Within r2SCAN, Sc migration by the vacancy mechanism in Ru2Al3 (space group I4/mmm) (on Ru's site, paired with a vacancy of Ru) (remark: not checked against measurements; a structure wasn't relaxed in its final electronic state) is found to have a solute–vacancy binding energy (positive = attractive) of 0.43 eV.